{"formula": "Ca2IN", "sg": "P63/mmc, No. 194", "xc": "HSE06 hybrid DFT", "calculated least direct gap [eV]": 3.45, "calculated band gap with spin-orbit coupling [eV]": 3.23}